DFT results

## a-HfO2 surface prepared with 6.7 OH per nm² and then dosed to an uptake of 5.0 HF per nm², 1.20 nm² cell
HSE06//r²SCAN+rVV10 results
remark: a rebuilt layer, which a real surface needn't reach; one patch of a glass that a learned potential made
highest occupied state of the slab's upper half relative to the vacuum level: -7.69 eV
LUMO level of the upper half of the slab relative to vacuum: -1.43 eV

## initially bare MgO(100), after adsorbing 5.7 HCl per nm², 1.41 nm² cell
r²SCAN+rVV10 results
remark: a rebuilt layer, which a real surface needn't reach
highest occupied state of the slab's upper half relative to the vacuum level: -7.62 eV
LUMO level of the upper half of the slab relative to vacuum: -2.67 eV

## initially bare Ge(100), with buckled dimers (p(2×2)), after adsorbing 1.6 N per nm², 1.28 nm² cell
r²SCAN+rVV10 results
remark: a rebuilt layer, which a real surface needn't reach; this method missed its lab check on level shifts
highest occupied state of the slab's upper half relative to the vacuum level: -5.01 eV
LUMO level of the upper half of the slab relative to vacuum: -4.28 eV

## (111) surface of cubic bixbyite In2O3, initially clean, following adsorption of 10.1 HF nm⁻², 1.78 nm² cell
HSE06//r²SCAN+rVV10 results
remark: a rebuilt layer, which a real surface needn't reach
highest occupied state of the slab's upper half relative to the vacuum level: -8.38 eV
LUMO level of the upper half of the slab relative to vacuum: -3.85 eV

## α-quartz SiO2(0001) with 9.7 geminal silanols per nm², after replacing 0.7 OH per nm² by F, 1.44 nm² cell
HSE06//r²SCAN+rVV10 results
highest occupied state of the slab's upper half relative to the vacuum level: -9.12 eV
LUMO level of the upper half of the slab relative to vacuum: -1.65 eV

## AlN(10-10), with one OH on each top Al and one H on each top N, after adsorbing 4.3 HCl per nm², 0.93 nm² cell
HSE06//r²SCAN+rVV10 results
remark: a rebuilt layer, which a real surface needn't reach; the starting surface has a lower form
highest occupied state of the slab's upper half relative to the vacuum level: -8.24 eV
LUMO level of the upper half of the slab relative to vacuum: -2.79 eV

## a rearranged form of amorphous Si3N4 with NH2 and NH, after adsorbing 6.9 HF per nm², 1.16 nm² cell
HSE06//r²SCAN+rVV10 results
remark: a rebuilt layer, which a real surface needn't reach; one patch of a glass that a learned potential made
highest occupied state of the slab's upper half relative to the vacuum level: -6.72 eV
LUMO level of the upper half of the slab relative to vacuum: -1.24 eV

## 2×1-reconstructed Si0.5Ge0.5(100) surface, one Cl per dimer atom, after 6.5 Cl per square nanometre are replaced by F, 1.23 nm² cell
HSE06//r²SCAN+rVV10 results
remark: a rebuilt layer, which a real surface needn't reach; one random arrangement of the alloy; r2SCAN+rVV10 missed its lab check on level shifts
highest occupied state of the slab's upper half relative to the vacuum level: -6.03 eV
LUMO level of the upper half of the slab relative to vacuum: -5.11 eV